First-principles data

formula, case, method, remark, shortest Zr-N bond length between adsorbate and surface [Å]
"ZrCl4 adsorbate on a distorted, bare cubic TaN(100) slab", "molecular adsorbate, areal density 0.65 nm⁻²", vdW-DF2, "the thin slab distorts; the surface is metastable, as it has a lower form", 2.14